Computed values

Crystal	Space group	Functional	Result
Hf6IrIn2	P-62m	r²SCAN	In 5p orbital occupancy per atom 2.5; band center ε_5p − EF of occupied In states -2.41 eV
Y2Pd3PtSi4	P-4m2, No. 115	r²SCAN	E_form -0.97 eV per atom